Cd4SSe2Te (R3m)
functional: r2SCAN+SOC
heat of formation: -0.70 eV/atom

Al1 Ga1 N3 Sc1 (No. 44), 7.5 GPa
functional: r2SCAN
remark: without LO-TO splitting
highest-frequency Γ mode without LO–TO splitting: 677 cm^-1

ordered Mg$_{0.5}$Zn$_{0.5}$Hf$_{0.25}$Zr$_{1.75}$ (No. 107), +2% [001] uniaxial strain
functional: HSE06
volume: 22.0 Å^3/atom

macedonite (PbTiO$_3$), -2.4% [100] uniaxial strain
functional: SevenNet-0 (machine-learned potential)
elastic strain energy: 2.686 meV per atom
axial stress under uniaxial loading (tensile positive): -2.445 GPa

Mo2 Ni1 Pt3 (No. 187)
functional: PET-OMat-S (machine-learned potential)
Hill shear modulus: 64.24 GPa
isotropic Young's modulus in the Voigt–Reuss–Hill (VRH) scheme: 176.1 GPa
elastic constant C$_{11}$: 287.9 GPa
elastic constant C$_{12}$: 208.2 GPa
elastic constant C$_{13}$: 167.0 GPa
elastic constant C$_{33}$: 383.5 GPa

C1 Pb1 Si8 (No. 160)
functional: HSE06
heat of formation: 0.40 eV/atom

Al1 O1 Sc2 Ti1 (No. 123)
functional: r2SCAN+D3(BJ)
remark: doubtful: it includes the strain energy of another functional's geometry
heat of formation: -1.50 eV/atom

Cu2 O2 Sr1 (No. 141), +1.5% (001) biaxial strain
functional: HSE06
calculated minimum direct band gap: 3.324 eV
measured: unstrained Cu2 O2 Sr1 (tetragonal, I41/amd): band gap 3.3 eV (direct)

Co1 Hf1 Ni1 Si2 (No. 119)
functional: PET-OMat-S (machine-learned potential)
bulk modulus B: 179 GPa

Ag2 Cl6 Zr1 (No. 148), +2% biaxial strain in (0001), no Poisson relaxation
functional: r2SCAN+rVV10
calculated band gap: 2.94 eV

Bi1 Mg2 O6 Sb1 (No. 148)
functional: HSE06
remark: doubtful: it includes the strain energy of another functional's geometry
heat of formation: -1.95 eV/atom

ordered Sc$_4$ZrZn$_{0.5}$Hg$_{0.5}$ (No. 139), -1% [110] uniaxial strain
functional: PBEsol
frequency of the lowest Γ-point optical mode (negative values denote imaginary frequencies): 60.30 cm^-1

Ag2 Hf1 Zn1 (No. 225)
functional: r2SCAN
room-temperature resistivity: 26.6 μΩ·cm

Al1 C3 Ge2 N1 Sn1 (No. 6)
functional: PBEsol
heat of formation: 0.18 eV/atom

Co1 Ni1 O3 (No. 148)
functional: r2SCAN
DOS within ~0.2 eV of E$_F$: 0.383 states/eV per atom
degree of spin polarisation around E$_F$: 99.99 %
largest single-site spin moment (m$_{max}$): 1.190 μ_B

K2PCl5 (I4mm)
functional: LDA
heat of formation: -1.47 eV/atom